First-principles data

Compound & Space group & System & Functional & Remark & Result & measured \\
\hline
ScYSi$_2$O$_7$ & C2, monoclinic & - & MS2 & - & volume 12.2 Å3/atom & - \\
Hf2SSe2Te & P3m1 & Sb substituting for Te, 1 in 4 & r2SCAN+D3(BJ) & - & density of states within about 0.4 eV of the Fermi energy 0.171 states/eV per atom & - \\
Sb2Se2Te & - & sheet & DFT-PBE & - & unit-cell parameter a 4.152 Å; separation of the outermost nuclei along the surface normal 7.167 Å & - \\
NbWC$_2$ & P$\bar{6}$m2, hexagonal & P-for-C substitution (next to 3 Nb and 3 W), 1 out of 16 & DFT (r2SCAN) & - & density of states within about 0.4 eV of the Fermi energy 0.354 states/eV per atom & - \\
Ba$_2$Ag$_2$PBi & P$\bar{6}$m2, hexagonal & - & DFT-PBEsol & doubtful & unit-cell parameter c 8.955 Å & - \\
HfSiO$_4$ & Cmmm, orthorhombic & (010) slab, 6.5 Å slab & HSE06@PBE & - & computed minimum vertical band gap 3.988 eV & - \\
ordered Hf$_{0.25}$Zr$_{0.5}$Ti$_{0.25}$Si & Pm, monoclinic & - & rVV10 & - & density of states within about 0.4 eV of the Fermi energy 0.343 states/eV per atom & - \\
4H-Ag & P6$_3$/mmc, hexagonal & (0001) slab, 16.3 Å slab & PBE+D2 & doubtful: it includes the strain energy of another functional's geometry & surface energy σ 1.38 J m⁻² & Ag (Fm-3m): mean surface energy = 1.13 J/m² (solid-vapor interface) \\
NbReSi$_4$ & C2/m, monoclinic & neutral Re-on-Nb antisite defect, 36 atoms/cell & DFT-PBE & - & mean radial displacement of the defect's first coordination shell (positive outward) -0.005 Å; max. displacement of host atoms 0.031 Å & - \\
EuGe2-type SrGe$_2$ & - & neutral Sr interstitial, 27 atoms/cell & DFT-PBEsol & - & computed highest occupied to lowest unoccupied eigenvalue gap 0.000 eV & - \\
MoFe2B4 & Immm & (001) surface, 18.7 Å film & DFT-PBEsol & - & density of states within about 0.2 eV of the Fermi energy 0.508 states/eV per atom; spin polarization near E$_F$ -53.91 %; maximum site-projected spin moment 1.527 μ_B & - \\
PbCdTe$_2$ & - & neutral Te-on-Cd antisite defect in a sheet, 36 atoms/cell & DFT-PBE & - & separation of the outermost nuclei along the surface normal 5.927 Å; mean radial displacement of the defect's first coordination shell (positive outward) 0.259 Å; max. displacement of host atoms 0.513 Å & - \\
ordered ZnSn$_{0.5}$Si$_{0.5}$N$_2$ & Pc, monoclinic & - & DFT-PBE & - & mass density 5.697 g/cm^3; average nearest-neighbor distance ⟨d$_{NN}$⟩ 1.873 Å; unit-cell parameter a 5.311 Å; length of lattice vector b 5.602 Å; unit-cell parameter c 8.412 Å; lattice parameter β (conventional cell) 129.0 degrees & - \\
NaCl-type CdSe & - & (110) slab, 6.0 Å slab & DFT (LDA) & - & vacuum work function 5.12 eV & - \\
In3Ga2AlN6 & P3m1 & Ge substituting for In (site 3 of 3), 1 in 9 & PET-OMat-S (machine-learned potential) & - & substitutional energy -0.72 eV & - \\
1T-TiSe$_2$ & - & nanosheet, thickness of 2 layers & PBE+D3(BJ) & - & vacuum work function 5.34 eV & - \\